Computed values

Crystal, Symmetry, System, Method, Remark, Isotropic hyperfine coupling constant of ¹⁷⁷Hf [MHz], ¹⁷⁷Hf dipolar HFC A_dip (A∥ = A_iso + 2A_dip) [MHz]
orthorhombic hafnium(IV) oxide, No. 29, "N-on-O substitution complexed with a N-on-O substitution, charge -1, spin 1/2, on the O site with 3 Hf at a mean 2.10 Å and the O site with 4 Hf at a mean 2.18 Å, about C1 symmetry, nucleus: Hf with 6 O at 2.04 to 2.27 Å and 1 N at 2.17 Å, 2.17 Å from the atom with the most spin", PBEsol on HSE06 geometries, this charge is never the stable one; the electron may be partly the host's own; the isotropic part lacks core polarization, -19.1, -0.27